When C14H12BrClOS (P1, triclinic) is calculated with r2SCAN + SOC, the valence-band spin splitting Δv is 0.00 meV and the spin splitting of the conduction band is 0.00 meV.
We ran r2SCAN + SOC on Au4PbP10 (gold lead phosphide) (R3m, rhombohedral) and found that its valence-band spin splitting Δv is 10 meV, its spin-splitting coefficient αVB is 0.30 eV Å and its spin splitting of the conduction band is 0.00 meV.
When La6Ge3Se14 (P3, trigonal) is calculated with r2SCAN + SOC, the valence-band spin splitting Δv is 4 meV and the spin splitting of the conduction band is 6 meV.
We ran r2SCAN + SOC on C6H4Br2 (P2_1/c, monoclinic) and found that its valence-band spin splitting Δv is 0.00 meV, its spin-splitting coefficient αVB is 0.00 eV Å, its spin splitting of the conduction band is 0.00 meV and its linear spin-splitting coefficient of the conduction band is 0.00 eV Å.
When YSeF (Cmcm, orthorhombic) is calculated with r2SCAN + SOC, the valence-band spin splitting Δv is 0.00 meV, the spin-splitting coefficient αVB is 0.00 eV Å, the spin splitting of the conduction band is 0.00 meV and the linear spin-splitting coefficient of the conduction band is 0.00 eV Å.
When WAs2O8 (C2/m, monoclinic) is calculated with r2SCAN + SOC, the valence-band spin splitting Δv is 0.00 meV, the spin-splitting coefficient αVB is 0.00 eV Å, the spin splitting of the conduction band is 0.00 meV and the linear spin-splitting coefficient of the conduction band is 0.00 eV Å.
When NaB3O5 (Pna2_1, orthorhombic) is calculated with r2SCAN + SOC, the valence-band spin splitting Δv is 2 meV and the spin splitting of the conduction band is 0.00 meV.
We ran r2SCAN + SOC on KTl2PaF8 (potassium thallium protactinium fluoride) (I-4m2, tetragonal) and found that its valence-band spin splitting Δv is 7 meV and its spin splitting of the conduction band is 0.00 meV.
We ran r2SCAN + SOC on Ba7Sc6Al2O19 (barium scandium aluminum oxide) (P6_3/mmc, hexagonal) and found that its valence-band spin splitting Δv is 0.00 meV, its spin-splitting coefficient αVB is 0.00 eV Å, its spin splitting of the conduction band is 0.00 meV and its linear spin-splitting coefficient of the conduction band is 0.00 eV Å.
When C12H14O7 (P21) is calculated with r2SCAN + SOC, the valence-band spin splitting Δv is 0.00 meV and the spin splitting of the conduction band is 0.00 meV.
We ran r2SCAN + SOC on Ca2NAt (R-3m, rhombohedral) and found that its valence-band spin splitting Δv is 0.00 meV, its spin-splitting coefficient αVB is 0.00 eV Å, its spin splitting of the conduction band is 0.00 meV and its linear spin-splitting coefficient of the conduction band is 0.00 eV Å.
We ran r2SCAN + SOC on Na2Ca4ZrNbSi4O17F (P21) and found that its valence-band spin splitting Δv is 0.00 meV and its spin splitting of the conduction band is 5 meV.
When KMg4(PO4)3 (Pnnm, orthorhombic) is calculated with r2SCAN + SOC, the valence-band spin splitting Δv is 0.00 meV, the spin-splitting coefficient αVB is 0.00 eV Å, the spin splitting of the conduction band is 0.00 meV and the linear spin-splitting coefficient of the conduction band is 0.00 eV Å.
We ran r2SCAN + SOC on PbBiO2F (P3m1, trigonal) and found that its valence-band spin splitting Δv is 0.00 meV, its spin splitting of the conduction band is 48 meV and its linear spin-splitting coefficient of the conduction band is 0.50 eV Å.
We ran r2SCAN + SOC on Rb2PbZnCl6 (R-3) and found that its valence-band spin splitting Δv is 0.00 meV, its spin-splitting coefficient αVB is 0.00 eV Å, its spin splitting of the conduction band is 0.00 meV and its linear spin-splitting coefficient of the conduction band is 0.00 eV Å.
We ran r2SCAN + SOC on Ba2CaMgAl2F14 (C2/c) and found that its valence-band spin splitting Δv is 0.00 meV, its spin-splitting coefficient αVB is 0.00 eV Å, its spin splitting of the conduction band is 0.00 meV and its linear spin-splitting coefficient of the conduction band is 0.00 eV Å.
When Ca2Pd(PO4)2 (C2/m, monoclinic) is calculated with r2SCAN + SOC, the valence-band spin splitting Δv is 0.00 meV, the spin-splitting coefficient αVB is 0.00 eV Å, the spin splitting of the conduction band is 0.00 meV and the linear spin-splitting coefficient of the conduction band is 0.00 eV Å.
When Ag6Br5F (P3m1, trigonal) is calculated with r2SCAN + SOC, the valence-band spin splitting Δv is 0.00 meV and the spin splitting of the conduction band is 0.00 meV.
When Zn3Co2Al4O12 (zinc cobalt aluminum oxide) (C2/m, monoclinic) is calculated with r2SCAN + SOC, the valence-band spin splitting Δv is 0.00 meV, the spin-splitting coefficient αVB is 0.00 eV Å, the spin splitting of the conduction band is 0.00 meV and the linear spin-splitting coefficient of the conduction band is 0.00 eV Å.
We ran r2SCAN + SOC on C10H14N3NaO5S (P-1, triclinic) and found that its valence-band spin splitting Δv is 0.00 meV, its spin-splitting coefficient αVB is 0.00 eV Å, its spin splitting of the conduction band is 0.00 meV and its linear spin-splitting coefficient of the conduction band is 0.00 eV Å.
We ran r2SCAN + SOC on K2Ru(SO4)2·6H2O (P21/c) and found that its valence-band spin splitting Δv is 0.00 meV, its spin-splitting coefficient αVB is 0.00 eV Å, its spin splitting of the conduction band is 0.00 meV and its linear spin-splitting coefficient of the conduction band is 0.00 eV Å.
We ran r2SCAN + SOC on BaSr2OsO6(O2) (P2/m, monoclinic) and found that its valence-band spin splitting Δv is 0.00 meV, its spin-splitting coefficient αVB is 0.00 eV Å, its spin splitting of the conduction band is 0.00 meV and its linear spin-splitting coefficient of the conduction band is 0.00 eV Å.
We ran r2SCAN + SOC on SrCaMgCl6 (strontium calcium magnesium chloride) (P-31c, trigonal) and found that its valence-band spin splitting Δv is 0.00 meV, its spin-splitting coefficient αVB is 0.00 eV Å, its spin splitting of the conduction band is 0.00 meV and its linear spin-splitting coefficient of the conduction band is 0.00 eV Å.
When Mg2BiH (Pnma) is calculated with r2SCAN + SOC, the valence-band spin splitting Δv is 0.00 meV, the spin-splitting coefficient αVB is 0.00 eV Å, the spin splitting of the conduction band is 0.00 meV and the linear spin-splitting coefficient of the conduction band is 0.00 eV Å.
When NaAgPdSe2 (sodium silver palladium selenide) (Cmc2_1, orthorhombic) is calculated with r2SCAN + SOC, the valence-band spin splitting Δv is 2 meV, the spin-splitting coefficient αVB is 0.09 eV Å and the spin splitting of the conduction band is 10 meV.
We ran r2SCAN + SOC on AuAlS2 (Cc) and found that its valence-band spin splitting Δv is 18 meV, its spin-splitting coefficient αVB is 0.36 eV Å, its spin splitting of the conduction band is 38 meV and its linear spin-splitting coefficient of the conduction band is 0.87 eV Å.
We ran r2SCAN + SOC on CdBeS2 (cadmium beryllium sulfide) (P-4m2, tetragonal) and found that its valence-band spin splitting Δv is 0.00 meV and its spin splitting of the conduction band is 0.00 meV.
When TlSrSeI (R3m, rhombohedral) is calculated with r2SCAN + SOC, the valence-band spin splitting Δv is 20 meV, the spin-splitting coefficient αVB is 0.35 eV Å, the spin splitting of the conduction band is 250 meV and the linear spin-splitting coefficient of the conduction band is 0.74 eV Å.
We ran r2SCAN + SOC on SrPbSe2 (P4/mmm) and found that its valence-band spin splitting Δv is 0.00 meV, its spin-splitting coefficient αVB is 0.00 eV Å, its spin splitting of the conduction band is 0.00 meV and its linear spin-splitting coefficient of the conduction band is 0.00 eV Å.
When Ta3SIBr6 (P3m1, trigonal) is calculated with r2SCAN + SOC, the valence-band spin splitting Δv is 24 meV, the spin-splitting coefficient αVB is 0.08 eV Å, the spin splitting of the conduction band is 19 meV and the linear spin-splitting coefficient of the conduction band is 0.12 eV Å.
We ran r2SCAN + SOC on KInBr4 (Pnna) and found that its valence-band spin splitting Δv is 0.00 meV, its spin-splitting coefficient αVB is 0.00 eV Å, its spin splitting of the conduction band is 0.00 meV and its linear spin-splitting coefficient of the conduction band is 0.00 eV Å.
We ran r2SCAN + SOC on SnTeSe4 (C2/m, monoclinic) and found that its valence-band spin splitting Δv is 0.00 meV, its spin-splitting coefficient αVB is 0.00 eV Å, its spin splitting of the conduction band is 0.00 meV and its linear spin-splitting coefficient of the conduction band is 0.00 eV Å.